First-principles data

formula & space group & case & theory & remark & result \\
\hline
wurtz-stannite MgCu2SiSe4 & - & W_Si center, 12.5% W-doped & PBEsol & - & total spin moment per cell 2 μB; maximum local spin moment 1.107 μB \\
B7P4AsSb2 & No. 8 & neutral V_Sb center (site 1 of 2), supercell of 28 atoms & LDA & doubtful: the moment doesn't fit the electron count, so bands are partly filled on this k-mesh & total spin moment per cell 0.554 μB; maximum local spin moment 0.061 μB \\
wurtz-stannite Ag2CdGeS4 & - & W_Ag center, 1/8 substitution & r²SCAN & - & total spin moment per cell 1 μB; maximum local spin moment 0.552 μB \\
delafossite LaCuO2 & - & Pd_Cu center, 1/8 substitution & PBEsol & - & total spin moment per cell 0.999 μB; maximum local spin moment 0.379 μB \\
SO3 & No. 14 & Ni_S center, 1/8 substitution & rVV10 & - & total spin moment per cell 2 μB; maximum local spin moment 0.664 μB \\
TaVO5 & No. 62 & Pb_V center, 1/4 substitution & r2SCAN+rVV10 & - & total spin moment per cell 1 μB; maximum local spin moment 0.663 μB \\
ZnInAlTe4 & No. 82 & Hf_In center, 1/5 substitution & GAM & - & total spin moment per cell 0.922 μB; maximum local spin moment 0.518 μB \\
VCu5Al2 & Pmmm & neutral Cu-on-V antisite, 32-atom cell & r2SCAN+rVV10 & doubtful & total spin moment per cell 1.974 μB \\
ZrSiO4 & I41/amd & W substituting for Zr, 1 in 8 & BLYP & - & total spin moment per cell 1.999 μB; maximum local spin moment 1.603 μB \\
CsCl2 & No. 139 & Sr_Cs center, 1/10 substitution & r²SCAN & - & total spin moment per cell 1 μB; maximum local spin moment 0.446 μB \\
MgCu2V2O8 & No. 12 & Hf_V center, 1/4 substitution & HISS & not the ground state & total spin moment per cell 3 μB; maximum local spin moment 0.755 μB \\
Sr3AlO4H & No. 140 & neutral V_Sr center (10-fold site), supercell of 36 atoms & vdW-DF2 & doubtful: the moment doesn't fit the electron count, so bands are partly filled on this k-mesh & total spin moment per cell 1.86 μB; maximum local spin moment 0.141 μB \\
Mg3Zn4S2Se5 & No. 160 & neutral V_Mg center (next to 3 S and 1 Se), supercell of 42 atoms & PBEsol & doubtful: the moment doesn't fit the electron count, so bands are partly filled on this k-mesh & total spin moment per cell 1.714 μB; maximum local spin moment 0.261 μB \\
Pt7Ag2 & No. 162 & Co_Pt center (next to 6 Ag and 6 Pt), 1/21 substitution & PBEsol & doubtful & total spin moment per cell 2.873 μB \\
hexagonal CrSi2 & - & Cd_Si center, 16.7% Cd-doped & v2-sregTM & - & total spin moment per cell 1.994 μB; maximum local spin moment 1.190 μB \\
LaYO2 & No. 166 & Ti_Y center, 1/7 substitution & PBEsol & doubtful & total spin moment per cell 1 μB \\